Calculations on vanadium (V, which isn't a vacancy) on Al's site in Al7BN8 (Cm) (an ordered alloy, on the 4b site with 4 N neighbours at a mean 1.90 Å) with DD-RSH-CAM yield a V–N nearest-neighbour bond length for charge -4 of 2.04 Å and a vanadium displacement from the lattice site in the -4 charge state of 0.28 Å.